Computed values

When SnIn2ZnO6 (No. 146) is calculated with r2SCAN+rVV10, the V/N is 12 A^3/atom.

We ran r2SCAN+U on LiV3O3F7 (P1) and found that its calculated density is 3.38 g/cm^3 and its decomposition energy (negative if stable) is 32 meV per atom.

When xonotlite (Ca6Si6O19H2) (No. 2) is calculated with diffusion Monte Carlo on cohesion (with LDA's fixed nodes, against r2SCAN), the ΔE_coh (DMC − DFT) is -0.05 eV atom⁻¹.

When Mg3CaO4(010) (No. 65) is calculated with r2SCAN, the surface formation energy is 0.9 J/m^2.